crystal & symmetry & case & method & theoretical band gap [eV] & observed \\
\hline
Sc2InS & - & (11-20)-oriented film, about 9 Å thick (on the ordered crystal's own axes), with Te for the outermost S & r²SCAN & 0.00 & - \\
V4W3Mn & P4/mmm & (110) surface, 4.2 Å film & HSE & 0.00 & - \\
ScNi2P2 & I4/mmm, no. 139 & (100) slab, 3.7 Å film & r²SCAN+rVV10 & 0.00 & - \\
Li2NiO2 & P-3m1 & (0001) surface, 14.8 Å film & LAK & 1.94 & - \\
MgTi4Rh5 & P4/mmm, no. 123 & - & optPBE-vdW & 0.00 & - \\
Sn4OF6 & P212121, no. 19 & (001) slab, 8.0 Å film & HISS+SOC & 4.96 & - \\
PdAuAg4 & C2/m, no. 12 & - & HSE & 0.00 & - \\
MgTi4N5 & Immm, no. 71 & (001) slab, 22.4 Å film & HSE & 0.00 & - \\
MgCdHg4S6 & Cm & - & GGA-PBEsol & 0.36 & - \\
Ti5Rh4Pd & P4/mmm, no. 123 & - & LDA & 0.00 & - \\
MoO2 & Fm-3m, no. 225 & (311) slab, 8.9 Å film & HISS & 2.81 & - \\
YbNiGa & Pnma, no. 62 & - & GGA-PBEsol & 0.00 & - \\
RbTlS & P3m1, no. 156 & (11-20) slab, 6.4 Å film & HSE & 2.18 & - \\
TiNb5Mo6 & Immm, no. 71 & (001) slab, 6.8 Å film & HISS & 0.00 & - \\
Ti2Co2Pd & P4/mbm, no. 127 & - & HSE & 0.00 & - \\
VNi & P4/mmm, no. 123 & (110) slab, 8.8 Å film & HSE & 0.00 & - \\
MgLaAu4Zn2 & R-3m, no. 166 & (10-10) slab, 6.4 Å film & r²SCAN+SOC & 0.00 & - \\
CaPtH4 & Immm, no. 71 & (110) slab, 12.0 Å film & HISS & 2.87 & - \\
MnP-type PdSi & - & (110) slab, 7.3 Å film & OFR2 & 0.00 & bulk PdSi (B31, Pnma): band gap 0 eV (a metal, no gap) \\
Ti2SnS4Te2 & Cm, no. 8 & - & HSE06+D3(BJ) & 0.00 & - \\
Hf6Sn2Ge & - & (10-10)-oriented film, about 13 Å thick (on the ordered crystal's own axes), with In for the outermost Sn & HSE & 0.00 & - \\
V6WMn & P4/mmm & - & HSE & 0.00 & - \\
KCuCl2 & R-3m & - & HISS & 5.55 & - \\
Hf2Zr2CN & Cmmm & - & GAM & 0.00 & - \\